Crystal; Method; Remark; Thermodynamic threshold (T = 0 K) [eV]
the gas-phase ion-pair formation e⁻ + WCl4Br → WCl3Br⁺ + Cl⁻ + e⁻; CCSD(T)//ωB97X-D3(BJ); "not checked against measurements; some of this molecule's thresholds have a large triples correction"; 7.23
the gas-phase dissociative electron attachment e⁻ + TaEtCl3 → TaEtCl2⁻ + Cl; CCSD(T)//ωB97X-D3(BJ); "not checked against measurements; a ground state's spin is unsure"; 3.44
gas-phase ion-pair formation e⁻ + La(OH)(OEt)2 → La(OEt)2⁺ + OH⁻ + e⁻; B2GP-PLYP-D3(BJ)//ωB97X-D3(BJ); not checked against measurements; 8.11
the gas-phase dissociative ionization e⁻ + V(tBu)Cl3 → V(tBu)Cl2 + Cl⁺ + 2 e⁻; ωB97M-V//ωB97X-D3(BJ); not checked against measurements; 16.31